Calculated properties

| Formula | Symmetry | Case | Method | Result |
|---|---|---|---|---|
| monoclinic Cs2Te2S | P21, monoclinic | - | r²SCAN+rVV10 | shear modulus of elasticity 8 GPa; Young's modulus 20 GPa |
| RuRh3Be16Al4 | Pm | - | DFT-r2SCAN | net magnetic moment μ 0.00 μB/atom |
| tetragonal Ba3Y2O6 | I4/mmm, tetragonal | - | DD-r²SCANH with spin-orbit coupling | computed band-gap energy 4.97 eV |
| cubic ordered Hf0.5Zr0.5Os | Fm-3m, cubic | spin-orbit: if heavy | the bands' velocities (r²SCAN, with PBEsol's spin-orbit correction) | unscreened plasma frequency (r2SCAN, spin-orbit corrected where applicable) 3.96 eV |